Computed values

Task: estimate the r2SCAN result for TiTaGe (I4/mmm).
Answer: lowest optical phonon at the zone centre (negative if imaginary) 121.0 cm⁻¹